DFT results

* Y2RhAuIn4 (Amm2): r²SCAN partial DOS of Y 4d states at E_F per eV and Y atom 0.64, partial DOS of Rh 4d states at E_F per eV and Rh atom 0.33, partial DOS of Au 5d states at E_F per eV and Au atom 0.056, partial DOS of In 5s states at E_F per eV and In atom 0.026, partial DOS of In 5p states at E_F per eV and In atom 0.26
* O6RhTeZn (P-31c): r²SCAN partial DOS of Zn 3d states at E_F per eV and Zn atom 0.030, partial DOS of Rh 4d states at E_F per eV and Rh atom 1.72, partial DOS of Te 5s states at E_F per eV and Te atom 0.016, partial DOS of Te 5p states at E_F per eV and Te atom 0.031, partial DOS of O 2p states at E_F per eV and O atom 0.27
* Sc2CoNiIn4 (Amm2): r²SCAN partial DOS of Sc 3d states at E_F per eV and Sc atom 0.87, partial DOS of Co 3d states at E_F per eV and Co atom 1.19, partial DOS of Ni 3d states at E_F per eV and Ni atom 0.41, partial DOS of In 5s states at E_F per eV and In atom 0.030, partial DOS of In 5p states at E_F per eV and In atom 0.32
* AuSb3Zr2 (P-4m2): r²SCAN partial DOS of Zr 4d states at E_F per eV and Zr atom 0.87, partial DOS of Au 5d states at E_F per eV and Au atom 0.12, partial DOS of Sb 5s states at E_F per eV and Sb atom 0.007, partial DOS of Sb 5p states at E_F per eV and Sb atom 0.23
* Ca3Ge3Ir (Cmcm): r²SCAN partial DOS of Ca 3d states at E_F per eV and Ca atom 0.28, partial DOS of Ir 5d states at E_F per eV and Ir atom 0.66, partial DOS of Ge 4s states at E_F per eV and Ge atom 0.014, partial DOS of Ge 4p states at E_F per eV and Ge atom 0.39
* Br7ClV3 (P3m1): r2SCAN+U+rVV10 partial DOS of V 3d states at E_F per eV and V atom 1.63, partial DOS of Br 4p states at E_F per eV and Br atom 0.22, partial DOS of Cl 3p states at E_F per eV and Cl atom 0.003
* In3N3Nb2Ti4 (C2/c): r²SCAN partial DOS of Ti 3d states at E_F per eV and Ti atom 0.85, partial DOS of Nb 4d states at E_F per eV and Nb atom 0.86, partial DOS of In 5s states at E_F per eV and In atom 0.013, partial DOS of In 5p states at E_F per eV and In atom 0.14, partial DOS of N 2p states at E_F per eV and N atom 0.067
* Sc2TiRh5B2 (P4/mbm): r²SCAN partial DOS of Sc 3d states at E_F per eV and Sc atom 0.12, partial DOS of Ti 3d states at E_F per eV and Ti atom 0.29, partial DOS of Rh 4d states at E_F per eV and Rh atom 0.23, partial DOS of B 2p states at E_F per eV and B atom 0.10
* Co3Rh3Ta2 (Pmmm): r²SCAN partial DOS of Ta 5d states at E_F per eV and Ta atom 0.20, partial DOS of Co 3d states at E_F per eV and Co atom 0.86, partial DOS of Rh 4d states at E_F per eV and Rh atom 0.29
* AgCo2Ti3 (P4/mmm): r²SCAN partial DOS of Ti 3d states at E_F per eV and Ti atom 0.90, partial DOS of Co 3d states at E_F per eV and Co atom 0.22, partial DOS of Ag 4d states at E_F per eV and Ag atom 0.067
* Ag4Si4Sr3 (Immm): r²SCAN partial DOS of Sr 4d states at E_F per eV and Sr atom 0.39, partial DOS of Ag 4d states at E_F per eV and Ag atom 0.091, partial DOS of Si 3p states at E_F per eV and Si atom 0.60
* PdAl (R-3): r²SCAN partial DOS of Pd 4d states at E_F per eV and Pd atom 0.14, partial DOS of Al 3p states at E_F per eV and Al atom 0.20
* CaAgAuGa2 (Imm2): r²SCAN partial DOS of Ca 3d states at E_F per eV and Ca atom 0.51, partial DOS of Ag 4d states at E_F per eV and Ag atom 0.077, partial DOS of Au 5d states at E_F per eV and Au atom 0.096, partial DOS of Ga 4s states at E_F per eV and Ga atom 0.060, partial DOS of Ga 4p states at E_F per eV and Ga atom 0.55
* OSc4Y (Cmcm): r²SCAN partial DOS of Y 4d states at E_F per eV and Y atom 0.74, partial DOS of Sc 3d states at E_F per eV and Sc atom 1.00, partial DOS of O 2p states at E_F per eV and O atom 0.028
* La6Zn7 (R-3m): r²SCAN partial DOS of La 5d states at E_F per eV and La atom 1.26, partial DOS of La 4f states at E_F per eV and La atom 0.15, partial DOS of Zn 3d states at E_F per eV and Zn atom 0.010
* InNi2Ti (P4/mmm): r²SCAN partial DOS of Ni 3d states at E_F per eV and Ni atom 0.39, partial DOS of Ti 3d states at E_F per eV and Ti atom 0.65, partial DOS of In 5s states at E_F per eV and In atom 0.050, partial DOS of In 5p states at E_F per eV and In atom 0.27